DFT results

F solutes at the symmetric Σ11 (113)[1-10] tilt boundary in fcc Cu, substituting for Cu, 4.72 solute atoms per nm² by r2SCAN + Landauer transport (remark: this method missed its lab check on pure metals' clean boundaries; may not be converged) -> ΔRA relative to the clean boundary 0.492 fΩ m², RA 0.557 fΩ m², 1 − T̄ (T̄ = mean electron transmission probability) 38.7 %, ballistic Landauer conductance per unit area 0.6950 ×10¹⁵ S/m²
amorphous SiCN:H with a hydrogen content of 39 at.% (simulation cell Si36N22C28H54), one NH3 molecule, at one cell's lowest site, centred 2.51 Å from the nearest atom of the undisturbed glass, closest contact H to H 2.26 Å by r2SCAN on r2SCAN+rVV10 geometries (remark: not checked against measurements; the glass is a bond-switching model) -> dissolution energy (referenced to the free gas, negative if favorable) -0.29 eV
pristine p(2×2)-reconstructed Si(100) with buckled dimers, O atom (in Cl2OW; bonded to W, and to Si of the surface) of reacted WOCl4 (split into Cl2OW (on Si) and 2 × Cl (on Si)), coverage 0.85 per nm² by r2SCAN ΔSCF on r2SCAN+rVV10 geometries (remark: not checked against measurements; other products may be lower; less sure, as electrons probably drifted into a level that the hole pulls down) -> chemical shift ΔEb of the oxygen 1s binding energy relative to oxygen bonded to tungsten in WOCl4 vapour -2.19 eV, O 1s final-state shift (screening part only) vs. W-bonded O in WOCl4(g) -1.71 eV
an O vacancy near the interface of amorphous HfO2 on amorphous In3GaZn2O8, 4.4 Å into the amorphous HfO2 from interface 1, at a site bonded to 3 Hf by TASK (remark: one site in one model; one charge is only metastable; the defect moves or rebonds away from this site; not converged with the cell's size; a lower structure may be missing; the same calculation in HSE06 missed its lab check) -> trap energy ET − EV for the +2/+1 transition, with respect to the a-In3GaZn2O8 valence band 4.89 eV, trap energy ET − EV for the +2/0 transition, with respect to the a-In3GaZn2O8 valence band 3.69 eV